Simulation summary

compound & system & method & remark & formation energy at the electrode's Fermi level (against fcc Al and N2 molecules) [eV] \\
\hline
Al on N's site in a stack of amorphous HfO2 between TiN(001) electrodes & site 2.6 Å from the electrode's outer plane (interface 1), 5 Ti neighbours, 8.6×10¹³ /cm² & DFT (r2SCAN) & one site in one model; the defect moves or rebonds away from this site; includes a wider rearrangement of the stack; not checked against measurements & 3.52 \\